Cs3Np2OCl10 (I4/mmm) was studied in r2SCAN+rVV10, where its mean atomic volume equals 33.1 Å³ per atom.
Within r²SCAN, tetragonal NiPdPt₆ (P4/mmm) is found to have a mean atomic volume of 14.8 Å³ per atom.